Calculations on KAsH4 (C2) with GGA-PBEsol yield an orientationally averaged effective hole mass (harmonic average) of 0.411 m_0, a Hill-averaged shear modulus GH of 6.72 GPa, a polycrystalline Young's modulus (Hill) of 16.91 GPa, a Voigt-Reuss-Hill Poisson ratio ν_VRH of 0.258 and a longitudinal sound velocity vl (polycrystalline) of 3.016 km s⁻¹. With r²SCAN, we obtain for NbOBr3 (Aem2, no. 39) (in the VOBr3 lattice) an orientationally averaged effective hole mass (harmonic average) of 2.240 m_0. Calculations on SnCdO3 (R-3, no. 148) (at p = 10 GPa) with HSE (remark: doubtful) yield an orientationally averaged effective hole mass (harmonic average) of 2.451 m_0. With mBEEF, we obtain for NbOBrI2 (C2/m) an orientationally averaged effective hole mass (harmonic average) of 1.158 m_0. Calculations on ZnInGaO4 (Imma) with r²SCAN (remark: doubtful) yield an orientationally averaged effective hole mass (harmonic average) of 1.439 m_0. Calculations on Na4TlCl5 (Immm, no. 71) with r²SCAN (remark: doubtful) yield an orientationally averaged effective hole mass (harmonic average) of 0.708 m_0. With r2SCAN+SOC, we obtain for InCs2Br5 (P4/mmm, no. 123) (in the Cs2InCl5 lattice) (remark: doubtful) an orientationally averaged effective hole mass (harmonic average) of 1.010 m_0. With r2SCAN+D3(BJ), we obtain for Lu2Se3 (R-3m, no. 166) an orientationally averaged effective hole mass (harmonic average) of 0.614 m_0 and a median optical transition energy of 5.467 eV. With r²SCAN, we obtain for ordered Ga0.5Al0.5N (C2/m, no. 12) an orientationally averaged effective hole mass (harmonic average) of 0.639 m_0. Calculations on GaZnF5 (Immm, no. 71) (-1.5% strain applied along the [100] axis) with PBEsol+D3(BJ) (remark: doubtful) yield an orientationally averaged effective hole mass (harmonic average) of 1.792 m_0. With GGA-PBEsol, we obtain for SrS3 (Aea2) (+2.4% biaxial strain in the (001) plane, other dimensions held) an orientationally averaged effective hole mass (harmonic average) of 0.683 m_0, an E_strained − E_unstrained of 6.646 meV atom⁻¹ and an average in-plane stress (tensile positive) of 1.761 GPa. Calculations on SnSrO3 (Imma, no. 74) with mBJ (remark: doubtful) yield an orientationally averaged effective hole mass (harmonic average) of 1.855 m_0. With r²SCAN, we obtain for ScBiO4 (Cmmm) (at 6 GPa) an orientationally averaged effective hole mass (harmonic average) of 1.592 m_0. Calculations on Pb2BaCs2Te4 (C2/m, no. 12) with GGA-PBEsol yield an orientationally averaged effective hole mass (harmonic average) of 0.995 m_0. Calculations on C8H18As2O4 (C2/m, no. 12) with HISS (remark: doubtful) yield an orientationally averaged effective hole mass (harmonic average) of 6.100 m_0. Calculations on Sr2Ra2SiGe (P-4m2, no. 115) with AK13 (remark: doubtful) yield an orientationally averaged effective hole mass (harmonic average) of 0.783 m_0. With rVV10, we obtain for C12H12N2Se2 (P-1, no. 2) (at p = 3 GPa) (remark: doubtful) an orientationally averaged effective hole mass (harmonic average) of 1.452 m_0. With rev-vdW-DF2, we obtain for Ga2In2SSe3 (Pm, no. 6) (-1.2% biaxial strain parallel to (001)) an orientationally averaged effective hole mass (harmonic average) of 0.216 m_0, an E_strained − E_unstrained of 2.272 meV atom⁻¹ and an average in-plane stress (tensile positive) of -1.097 GPa. With r2SCAN+D3(BJ), we obtain for C2H6Zn (P2_1/c, no. 14) (at p = 1 GPa) (remark: doubtful) an orientationally averaged effective hole mass (harmonic average) of 1.942 m_0. With GGA-PBEsol, we obtain for Sn4GeTe5 (I4) (+3% biaxial strain in the (001) plane, other dimensions held) an orientationally averaged effective hole mass (harmonic average) of 0.149 m_0, an E_strained − E_unstrained of 20.50 meV atom⁻¹ and an average in-plane stress (tensile positive) of 3.463 GPa. Calculations on alpha-CF4 (C2/c, no. 15) (at p = 0.5 GPa) with r2SCAN+D3(BJ) (remark: doubtful) yield an orientationally averaged effective hole mass (harmonic average) of 7.524 m_0. With GGA-PBEsol, we obtain for TiCu2BaS4 (I222, no. 23) an orientationally averaged effective hole mass (harmonic average) of 0.412 m_0. Calculations on ZnSb2O6 (C2/m, no. 12) with r²SCAN (remark: doubtful) yield an orientationally averaged effective hole mass (harmonic average) of 1.483 m_0. Calculations on CrAgP2S6 (P2/c, no. 13) with r2SCAN+rVV10 (remark: not the ground state; doubtful) yield an orientationally averaged effective hole mass (harmonic average) of 2.029 m_0.